With r2SCAN+D3(BJ), we obtain for C5H5N3O (P-1) (at 4 GPa) a d_max from N to its first coordination shell of 1.333 Å and a change in cell volume of -14.67 %.
Calculations on triclinic C₁₀H₉N₃ (P1̄) (at 0.5 GPa) with HSE06+D3 yield a d_max from N to its first coordination shell of 1.450 Å and a change in cell volume of -4.119 %.
With DFT (r2SCAN), we obtain for orthorhombic AgCNSe (Pnnm) a d_max from N to its first coordination shell of 1.169 Å.
Calculations on triclinic C₉H₉NO₂ (P1̄) (+1.2% biaxial strain in the (001) plane) with HSE06+D3 yield a d_max from N to its first coordination shell of 1.024 Å and a perpendicular strain ε_⊥ along the (001) normal of -0.457 %.
With HSE06+D3, we obtain for C3H8ClNO4 (P21/c) (at 1 GPa) a d_max from N to its first coordination shell of 1.029 Å and a change in cell volume of -5.506 %.
Calculations on C6H8N8O8 (C2/m) (at 6 GPa) with HSE06+D3 yield a d_max from N to its first coordination shell of 1.397 Å and a change in cell volume of -16.09 %.
Calculations on C20H19NO4 (P-1) with rVV10 yield a d_max from N to its first coordination shell of 1.029 Å.
With HSE06+D3, we obtain for triclinic C₁₀H₄N₂S₂ (P1̄) (+1% biaxial strain in the (010) plane) a d_max from N to its first coordination shell of 1.158 Å.
With DFT (r2SCAN), we obtain for monoclinic Sc₂ZrTaN₄ (P2/m) (+1.5% uniaxial strain along [001]) a d_max from N to its first coordination shell of 2.296 Å and an average lateral strain of -0.351 %.
Calculations on monoclinic C₁₃H₁₀N₄S₅ (C2) with r2SCAN+D3(BJ) yield a d_max from N to its first coordination shell of 1.451 Å.
Calculations on triclinic C₂₈H₁₅N₅ (P1̄) (at 2 GPa) with rVV10 yield a d_max from N to its first coordination shell of 1.169 Å and a change in cell volume of -10.02 %.
Calculations on orthorhombic V₃WCN₂ (Imm2) (+2.4% biaxial strain in the (010) plane) with DFT (r2SCAN) yield a d_max from N to its first coordination shell of 2.178 Å and a perpendicular strain ε_⊥ along the (010) normal of -0.835 %.